Simulation summary

formula & space group & case & functional & remark & net magnetization [μ_B/atom] & observed \\
\hline
orthorhombic CdNiO$_{2}$ & #47 & lattice parameters set to MgNiO$_{2}$ values & TASK & - & 0.00 & - \\
tetragonal TiMnIrRu & #131 & - & HSE06 & - & 1.03 & - \\
cubic InCr$_{4}$NiSe$_{8}$ & #216 & uniaxial strain ∥ [001]: +1.5% & PBEsol & doubtful & 0.78 & - \\
Co5Pd & P-3m1 & - & WC & - & 1.48 & - \\
cubic TiCo$_{2}$Ga & #225 & - & PBEsol & - & 0.24 & saturation moment per atom 0.2 μB (L2_1) \\
orthorhombic PdNO$_{2}$F$_{6}$ & #65 & - & HSE06+D3(BJ) & - & 0.10 & - \\
tetragonal LaEuTi$_{2}$O$_{6}$ & #123 & - & PBEsol & - & 0.68 & - \\
tetragonal Co$_{2}$CuIn$_{2}$ & #139 & - & PBEsol & - & 0.60 & - \\
tetragonal Mo$_{2}$FeB$_{2}$ & #127 & under biaxial strain of +2.4% in the (110) plane & WC & - & 0.38 & - \\
trigonal SrRuFeO$_{6}$ & #163 & under biaxial strain of -4.5% in the (0001) plane & mBEEF & - & 0.67 & - \\
orthorhombic IrNi$_{3}$Cu$_{4}$ & #35 & - & r2SCAN+rVV10 & - & 0.27 & - \\
CrPtPdNi & P2/m & - & r²SCAN & not the ground state & 1.11 & - \\
rosiaite-type NiSb$_{2}$O$_{6}$ & - & - & r²SCAN & - & 0.22 & - \\
tetragonal BaCrS$_{2}$ & #129 & under biaxial strain of -3% in the (001) plane & PBEsol & - & 0.97 & - \\
rhombohedral Hf$_{2}$LuCo$_{9}$ & #166 & - & PBEsol & - & 0.75 & - \\
hexagonal Mn$_{2}$Co$_{3}$Si & #194 & - & optB86b-vdW & - & 1.69 & - \\